Calculated properties

r²SCAN run on orthorhombic Ta6NbAl [Pmm2, no. 25] finished: transport spin polarisation Pt (negative for minority spin) = 0.0 %, minimum plasma frequency over all directions = 2.69 eV, largest principal value of the plasma frequency tensor = 2.80 eV, ρ0λ = 19.4 10⁻¹⁶ Ω m², minimum ρλ over the transport axes = 19.0 10⁻¹⁶ Ω m², ρ0λ along the worst transport axis = 19.9 10⁻¹⁶ Ω m²
r2SCAN+rVV10 run on rhombohedral Ti5C3O2 [R-3m, no. 166] finished: transport spin polarisation Pt (negative for minority spin) = 0.0 %, √⟨v_F²⟩ = 4.95 10⁵ m/s, minimum plasma frequency over all directions = 2.26 eV, ρ0λ = 12.5 10⁻¹⁶ Ω m², minimum ρλ over the transport axes = 9.3 10⁻¹⁶ Ω m², ρ0λ along the worst transport axis = 40.0 10⁻¹⁶ Ω m²
r²SCAN run on tetragonal KAl2Ge [P4/nmm, no. 129] finished: transport spin polarisation Pt (negative for minority spin) = 0.0 %, minimum plasma frequency over all directions = 0.18 eV, largest principal value of the plasma frequency tensor = 4.96 eV, ρ0λ = 25.3 10⁻¹⁶ Ω m², minimum ρλ over the transport axes = 16.9 10⁻¹⁶ Ω m², √⟨v_F²⟩ = 7.35 10⁵ m/s
r²SCAN run on Pt2ZrIn [P63/mmc] finished: transport spin polarisation Pt (negative for minority spin) = 0.0 %, minimum plasma frequency over all directions = 3.82 eV, largest principal value of the plasma frequency tensor = 4.74 eV, ρ0λ = 13.8 10⁻¹⁶ Ω m², minimum ρλ over the transport axes = 12.7 10⁻¹⁶ Ω m², ρ0λ along the worst transport axis = 16.7 10⁻¹⁶ Ω m²
r²SCAN run on tetragonal MnFeAs finished: transport spin polarisation Pt (negative for minority spin) = 0.0 %, minimum plasma frequency over all directions = 0.15 eV, largest principal value of the plasma frequency tensor = 1.06 eV, ρ0λ = 238.6 10⁻¹⁶ Ω m², minimum ρλ over the transport axes = 161.6 10⁻¹⁶ Ω m², √⟨v_F²⟩ = 3.47 10⁵ m/s
r²SCAN run on ScNi4Be8 [I4/mmm] finished: transport spin polarisation Pt (negative for minority spin) = 0.0 %, minimum plasma frequency over all directions = 4.56 eV, largest principal value of the plasma frequency tensor = 5.57 eV, ρ0λ = 9.3 10⁻¹⁶ Ω m², ρ₀λ in the most favourable transport direction = 8.6 10⁻¹⁶ Ω m², ρ0λ along the worst transport axis = 11.1 10⁻¹⁶ Ω m²
r2SCAN+rVV10 run on orthorhombic Sr2Pr5Pt7 [Pnma, no. 62] finished: transport spin polarisation Pt (negative for minority spin) = 0.0 %, √⟨v_F²⟩ = 3.37 10⁵ m/s, ρ0λ = 28.6 10⁻¹⁶ Ω m², minimum ρλ over the transport axes = 20.3 10⁻¹⁶ Ω m², largest principal value of the plasma frequency tensor = 3.02 eV
r²SCAN run on Y2Ir2AlGe3 [Immm] finished: transport spin polarisation Pt (negative for minority spin) = 0.0 %, minimum plasma frequency over all directions = 1.47 eV, largest principal value of the plasma frequency tensor = 5.08 eV, ρ0λ = 23.5 10⁻¹⁶ Ω m², minimum ρλ over the transport axes = 10.8 10⁻¹⁶ Ω m², ρ0λ along the worst transport axis = 91.0 10⁻¹⁶ Ω m²
r²SCAN run on tetragonal YCo2Ge2 [I4/mmm, no. 139] finished: transport spin polarisation Pt (negative for minority spin) = 0.0 %, minimum plasma frequency over all directions = 3.19 eV, largest principal value of the plasma frequency tensor = 5.06 eV, ρ0λ = 15.4 10⁻¹⁶ Ω m², ρ₀λ in the most favourable transport direction = 10.3 10⁻¹⁶ Ω m², ρ0λ along the worst transport axis = 20.5 10⁻¹⁶ Ω m²
r²SCAN run on tetragonal RhSn2 [I4/mcm, no. 140] finished: transport spin polarisation Pt (negative for minority spin) = 0.0 %, minimum plasma frequency over all directions = 4.26 eV, largest principal value of the plasma frequency tensor = 5.35 eV, ρ0λ = 15.4 10⁻¹⁶ Ω m², minimum ρλ over the transport axes = 14.0 10⁻¹⁶ Ω m², ρ0λ along the worst transport axis = 19.5 10⁻¹⁶ Ω m²
r²SCAN run on hexagonal ScAuGe [P-6m2, no. 187] finished: transport spin polarisation Pt (negative for minority spin) = 0.0 %, minimum plasma frequency over all directions = 1.10 eV, largest principal value of the plasma frequency tensor = 1.61 eV, ρ0λ = 116.0 10⁻¹⁶ Ω m², minimum ρλ over the transport axes = 109.9 10⁻¹⁶ Ω m², ρ0λ along the worst transport axis = 130.5 10⁻¹⁶ Ω m²
r²SCAN run on trigonal Nb2Pd [P-3m1, no. 164] finished: transport spin polarisation Pt (negative for minority spin) = 0.0 %, minimum plasma frequency over all directions = 5.96 eV, largest principal value of the plasma frequency tensor = 7.14 eV, average resistivity–mean free path product = 5.8 10⁻¹⁶ Ω m², minimum ρλ over the transport axes = 4.7 10⁻¹⁶ Ω m², ρ0λ along the worst transport axis = 6.7 10⁻¹⁶ Ω m²
r²SCAN run on tetragonal Li2TiCu [P4/nmm, no. 129] finished: transport spin polarisation Pt (negative for minority spin) = 0.0 %, minimum plasma frequency over all directions = 2.37 eV, largest principal value of the plasma frequency tensor = 3.22 eV, ρ0λ = 20.5 10⁻¹⁶ Ω m², minimum ρλ over the transport axes = 17.7 10⁻¹⁶ Ω m², ρ0λ along the worst transport axis = 30.3 10⁻¹⁶ Ω m²
r²SCAN run on MgCo4Ge6 [I-42m] finished: transport spin polarisation Pt (negative for minority spin) = 0.0 %, minimum plasma frequency over all directions = 1.77 eV, largest principal value of the plasma frequency tensor = 3.25 eV, ρ0λ = 28.7 10⁻¹⁶ Ω m², minimum ρλ over the transport axes = 22.5 10⁻¹⁶ Ω m², ρ0λ along the worst transport axis = 64.4 10⁻¹⁶ Ω m²
r2SCAN+rVV10 run on hexagonal Re2C [P6_3/mmc, no. 194] finished: transport spin polarisation Pt (negative for minority spin) = 0.0 %, √⟨v_F²⟩ = 8.68 10⁵ m/s, minimum plasma frequency over all directions = 5.12 eV, ρ0λ = 10.9 10⁻¹⁶ Ω m², minimum ρλ over the transport axes = 6.7 10⁻¹⁶ Ω m², ρ0λ along the worst transport axis = 16.0 10⁻¹⁶ Ω m²
r²SCAN run on CrB-type SrGe finished: transport spin polarisation Pt (negative for minority spin) = 0.0 %
r2SCAN+rVV10 run on tetragonal LuCoC [P4_2/mmc, no. 131] finished: transport spin polarisation Pt (negative for minority spin) = -17 %, √⟨v_F²⟩ = 3.13 10⁵ m/s, minimum plasma frequency over all directions = 2.05 eV, ρ0λ = 24.5 10⁻¹⁶ Ω m², minimum ρλ over the transport axes = 22.3 10⁻¹⁶ Ω m², ρ0λ along the worst transport axis = 30.6 10⁻¹⁶ Ω m²
r²SCAN run on tetragonal Zr3In4 [P4/mbm, no. 127] finished: transport spin polarisation Pt (negative for minority spin) = 0.0 %, minimum plasma frequency over all directions = 2.28 eV, largest principal value of the plasma frequency tensor = 2.39 eV, ρ0λ = 25.3 10⁻¹⁶ Ω m², minimum ρλ over the transport axes = 24.7 10⁻¹⁶ Ω m², ρ0λ along the worst transport axis = 26.6 10⁻¹⁶ Ω m²
r²SCAN run on YB2C2 [P4/mbm] finished: transport spin polarisation Pt (negative for minority spin) = 0.0 %, minimum plasma frequency over all directions = 5.11 eV, largest principal value of the plasma frequency tensor = 5.24 eV, ρ0λ = 15.0 10⁻¹⁶ Ω m², minimum ρλ over the transport axes = 14.1 10⁻¹⁶ Ω m², ρ0λ along the worst transport axis = 15.4 10⁻¹⁶ Ω m²
r2SCAN+rVV10 run on LaPd2Ga3 [P6/mmm] finished: transport spin polarisation Pt (negative for minority spin) = 0.0 %, √⟨v_F²⟩ = 7.59 10⁵ m/s, minimum plasma frequency over all directions = 4.89 eV, ρ0λ = 12.8 10⁻¹⁶ Ω m², minimum ρλ over the transport axes = 11.3 10⁻¹⁶ Ω m², ρ0λ along the worst transport axis = 17.3 10⁻¹⁶ Ω m²
r2SCAN+rVV10 run on tetragonal CsCu6P2 [P4/mmm, no. 123] finished: transport spin polarisation Pt (negative for minority spin) = 0.0 %, √⟨v_F²⟩ = 6.00 10⁵ m/s, minimum plasma frequency over all directions = 0.88 eV, ρ0λ = 16.9 10⁻¹⁶ Ω m², minimum ρλ over the transport axes = 11.4 10⁻¹⁶ Ω m², ρ0λ along the worst transport axis = 372.2 10⁻¹⁶ Ω m²
GGA-PBE run on tetragonal SrAg2Bi2 [P4/nmm, no. 129] finished: transport spin polarisation Pt (negative for minority spin) = 0.0 %, intermediate plasma frequency ωp normalized to the smallest ωp = 2.7
r2SCAN+rVV10 run on trigonal InNb6S8 [P-3, no. 147] finished: transport spin polarisation Pt (negative for minority spin) = 0.0 %, √⟨v_F²⟩ = 4.98 10⁵ m/s, minimum plasma frequency over all directions = 0.61 eV, ρ0λ = 38.0 10⁻¹⁶ Ω m², minimum ρλ over the transport axes = 13.3 10⁻¹⁶ Ω m², ρ0λ along the worst transport axis = 552.5 10⁻¹⁶ Ω m²
r²SCAN run on orthorhombic CaRhP [Pnma, no. 62] finished: transport spin polarisation Pt (negative for minority spin) = 0.0 %
r²SCAN run on orthorhombic YCoB2 [Pnma, no. 62] finished: transport spin polarisation Pt (negative for minority spin) = 0.0 %, minimum plasma frequency over all directions = 1.31 eV, largest principal value of the plasma frequency tensor = 1.47 eV, ρ0λ = 54.3 10⁻¹⁶ Ω m², minimum ρλ over the transport axes = 48.8 10⁻¹⁶ Ω m², ρ0λ along the worst transport axis = 58.3 10⁻¹⁶ Ω m²
GGA-PBEsol run on hexagonal PrPt4B [P6/mmm, no. 191] finished: transport spin polarisation Pt (negative for minority spin) = 0.0 %, difference between the maximum and minimum plasma frequencies = 2.72 eV
r2SCAN+rVV10 run on CoCuAl6Te2 [P4mm] finished: transport spin polarisation Pt (negative for minority spin) = 0.0 %, √⟨v_F²⟩ = 6.01 10⁵ m/s, minimum plasma frequency over all directions = 1.15 eV, ρ0λ = 28.2 10⁻¹⁶ Ω m², minimum ρλ over the transport axes = 19.7 10⁻¹⁶ Ω m², ρ0λ along the worst transport axis = 200.9 10⁻¹⁶ Ω m²
r²SCAN run on orthorhombic CaMg2NiIn2 [Cmcm, no. 63] finished: transport spin polarisation Pt (negative for minority spin) = 0.0 %, minimum plasma frequency over all directions = 4.14 eV, largest principal value of the plasma frequency tensor = 5.28 eV, ρ0λ = 14.7 10⁻¹⁶ Ω m², minimum ρλ over the transport axes = 11.9 10⁻¹⁶ Ω m², ρ0λ along the worst transport axis = 17.4 10⁻¹⁶ Ω m²
r2SCAN+rVV10 run on hexagonal YHg3 [P6_3/mmc, no. 194] finished: transport spin polarisation Pt (negative for minority spin) = 0.0 %, √⟨v_F²⟩ = 7.27 10⁵ m/s, minimum plasma frequency over all directions = 4.92 eV, ρ0λ = 14.2 10⁻¹⁶ Ω m², minimum ρλ over the transport axes = 13.7 10⁻¹⁶ Ω m², ρ0λ along the worst transport axis = 15.2 10⁻¹⁶ Ω m²
r2SCAN+rVV10 run on Pd3H4 [R-3m] finished: transport spin polarisation Pt (negative for minority spin) = 0.0 %, √⟨v_F²⟩ = 8.96 10⁵ m/s, minimum plasma frequency over all directions = 6.63 eV, ρ0λ = 10.1 10⁻¹⁶ Ω m², minimum ρλ over the transport axes = 9.8 10⁻¹⁶ Ω m², ρ0λ along the worst transport axis = 10.8 10⁻¹⁶ Ω m²
GGA-PBEsol run on Zr4P3Te2 [R-3m] finished: transport spin polarisation Pt (negative for minority spin) = 0.0 %, difference between the maximum and minimum plasma frequencies = 2.86 eV
r2SCAN+rVV10 run on tetragonal La4H9 [I4/mmm, no. 139] finished: transport spin polarisation Pt (negative for minority spin) = 0.0 %, √⟨v_F²⟩ = 4.21 10⁵ m/s, minimum plasma frequency over all directions = 1.78 eV, ρ0λ = 28.6 10⁻¹⁶ Ω m², minimum ρλ over the transport axes = 22.2 10⁻¹⁶ Ω m², ρ0λ along the worst transport axis = 67.5 10⁻¹⁶ Ω m²